Computed values

Crystal; Symmetry; Case; Functional; Remark; Result
TaPd2; Immm, #71; Ga(Pd), on 1 of 18 sublattice sites; DFT (PBEsol); -; substitution energy 0.10 eV
B3PAsSb; Cm; -; DFT (PBEsol); doubtful; "average ε_∞ 10.56; directionally averaged long-wavelength refractive index 3.250"
IrCu3; P6_3/mmc, #194; (10-10) surface, 4.5 Å thick; r2SCAN+D3(BJ); -; average DOS within approximately ±0.2 eV of the Fermi level 0.771 states/eV per atom
Y2O3 (yttrium sesquioxide); -; (001) slab, ~13 Å thick, outermost Y replaced by Lu; HSE06 hybrid DFT; -; calculated minimum direct band gap 4.164 eV
Fe2RuCo5Ni2; Cm, #8; -; r2SCAN meta-GGA; doubtful: it includes the strain energy of another functional's geometry; formation energy referenced to the Cm phases of Fe3Co5Ni2 and Ru3Co5Ni2 3.855 meV atom⁻¹
Ba4SbTe2Br; I4/mmm, #139; neutral Sb(Te), vs. pure elements, 40 atoms/cell; SevenNet-0+D3(BJ) (machine-learned potential); -; formation enthalpy 1.76 eV
Ta3Sn; Pm-3n, #223; -; r2SCAN+rVV10+SOC; -; average DOS within approximately ±0.4 eV of the Fermi level 0.960 states/eV per atom
Li2PtAl; F-43m, #216; (110) surface, 12.7 Å thick; r2SCAN+SOC; -; average DOS within approximately ±0.2 eV of the Fermi level 0.348 states/eV per atom
ordered Mg0.25Cd0.5Zn0.25O; Cmmm, #65; -; DFT (PBEsol); -; bulk modulus K 134 GPa
Sr2ZnNAs; P2_1/m, #11; (010) surface, 6.0 Å thick; HSE06 hybrid DFT; -; calculated minimum direct band gap 1.300 eV
beta-TiCu4; -; -; EAM (force field); -; volume 13.0 A^3/atom
Pb2CdSe2Te; Immm; neutral Te vacancy, 30-atom cell, from the pure elements; DFT (PBEsol); -; formation enthalpy 1.83 eV